Calculated properties

[MACE-MPA-0 (machine-learned potential)] wurtzite magnesium telluride (P63mc), (10-10) surface plane, thickness t = 16.0 Å: surface formation energy = 0.29 J/m²
[PBE] FeCoNi (P3m1), (11-20) surface, 10.0 Å film: surface formation energy = 2.12 J/m²
[LDA] gallium(III) antimonide (GaSb), (110) surface plane, thickness t = 17.1 Å: surface formation energy = 0.66 J/m²
[r2SCAN] orthorhombic ordered CdS0.8Se0.2 (Imm2), (100) surface plane, thickness t = 6.2 Å (remark: doubtful: it includes the strain energy of another functional's geometry): surface formation energy = 0.47 J/m²
[PBE] tetragonal PdNiGe (P4/nmm), (100) surface plane, thickness t = 3.6 Å: surface formation energy = 1.40 J/m²
[r2SCAN] trigonal Y3C2I (P-3m1), (11-20) surface plane, thickness t = 5.6 Å (remark: doubtful: it includes the strain energy of another functional's geometry): surface formation energy = 1.49 J/m²
[LDA] low cristobalite (silicon(IV) oxide), (001) surface plane, thickness t = 7.1 Å (remark: doubtful: it includes the strain energy of another functional's geometry): surface formation energy = 2.16 J/m² [expt.: SiO2 (phase not stated): mean surface energy = 0.307 J/m² (silica)]
[PBEsol] zinc blende cadmium monoxide, (110) surface plane, thickness t = 9.0 Å: surface formation energy = 0.82 J/m² [expt.: CdO (Fm-3m): mean surface energy = 0.5 J/m² (rough surface enthalpy from heat of dissolution of powder, heat of solution calorimetry)]
[PBE] monoclinic FeMoSi2 (P21), (001) surface plane, thickness t = 4.7 Å (remark: doubtful: it includes the strain energy of another functional's geometry): surface formation energy = 2.28 J/m²
[PBE] hexagonal zinc telluride (P63mc), (11-20) surface plane, thickness t = 8.7 Å: surface formation energy = 0.20 J/m² [expt.: ZnTe (F-43m): surface energy = 0.56 J/m² ((110) face, fracture energy, fracture experiments)]
[PET-OMat-S (machine-learned potential)] tetragonal CaCoNiAs2 (I-4m2), (100) surface plane, thickness t = 6.0 Å: surface formation energy = 0.92 J/m²
[PBE] orthorhombic CuZnSn (Fmmm), (110) surface plane, thickness t = 6.8 Å: surface formation energy = 0.61 J/m²
[MACE-MPA-0 (machine-learned potential)] rutile nickelous fluoride, (001) surface plane, thickness t = 6.1 Å: surface formation energy = 1.32 J/m²
[PBEsol] orthorhombic caesium triiodide (CsI3) (Pnma), (001) surface plane, thickness t = 15.1 Å: surface formation energy = 0.09 J/m²
[PBE] CuPt-ordered Ga2PAs (R3m), (11-20) surface, 6.0 Å film: surface formation energy = 0.67 J/m²
[revPBE] monoclinic ordered Sn0.5Ge0.5O2 (P21/c), (010) surface plane, thickness t = 4.6 Å: surface formation energy = 0.69 J/m²
[PET-OMat-S (machine-learned potential)] InGaAlP3 (Cm), (010) surface, 4.0 Å film: surface formation energy = 0.58 J/m²
[LDA] orthorhombic TiNbGe2 (Cmmm), (100) surface plane, thickness t = 5.4 Å (remark: doubtful: it includes the strain energy of another functional's geometry): surface formation energy = 2.14 J/m²
[RPBE] rhombohedral InBP2 (R3m), (11-20) surface plane, thickness t = 3.7 Å (remark: doubtful: it includes the strain energy of another functional's geometry): surface formation energy = -0.04 J/m²
[r2SCAN] MgZn2-type CaLi2, (10-10) surface plane, thickness t = 10.6 Å: surface formation energy = 0.53 J/m²
[EAM (force field)] bcc gold, (111) surface plane, thickness t = 13.1 Å: surface formation energy = 1.15 J/m² [expt.: Au (Fm-3m): mean surface energy = 1.35 J/m²]
[PBE+D3] trigonal ordered Mg0.5Hg0.5Se (P3m1), (11-20) surface plane, thickness t = 6.4 Å (remark: doubtful: it includes the strain energy of another functional's geometry): surface formation energy = 0.44 J/m²
[PBEsol] HfRe2 (P63/mmc), (10-10) surface, 4.5 Å film: surface formation energy = 3.29 J/m²
[PBE+SOC] SnC (Fm-3m), (001) surface, 4.7 Å film (remark: doubtful: it includes the strain energy of another functional's geometry): surface formation energy = 0.72 J/m²
[PBEsol] tetragonal ZrNi4As2 (P42/mnm), (001) surface plane, thickness t = 3.7 Å: surface formation energy = 1.75 J/m²
[r2SCAN] orthorhombic PbSi2Ge3 (Imm2), (010) surface plane, thickness t = 18.3 Å (remark: doubtful: it includes the strain energy of another functional's geometry): surface formation energy = 1.14 J/m²
[MACE-MPA-0 (machine-learned potential)] orthorhombic TiNbGe4 (F222), (110) surface plane, thickness t = 6.5 Å: surface formation energy = 1.46 J/m²
[LDA+U] monoclinic ordered Zr0.5Ti0.5O2 (Pc), (010) surface plane, thickness t = 15.0 Å (remark: doubtful: it includes the strain energy of another functional's geometry): surface formation energy = 1.96 J/m²
[r2SCAN] hexagonal CaCuP (P63/mmc), (11-20) surface plane, thickness t = 4.0 Å: surface formation energy = 1.16 J/m²
[PET-OMAD-S (machine-learned potential)] CdHgZn2S4 (P3m1), (11-20) surface, 9.8 Å film: surface formation energy = 0.30 J/m²
[LDA] monoclinic ordered Hf0.5Zr0.5O2 (P21/m), (010) surface plane, thickness t = 5.4 Å (remark: doubtful: it includes the strain energy of another functional's geometry): surface formation energy = 2.27 J/m²
[PBE+D3(BJ)] fcc caesium, (110) surface plane, thickness t = 16.1 Å (remark: doubtful: it includes the strain energy of another functional's geometry): surface formation energy = 0.09 J/m²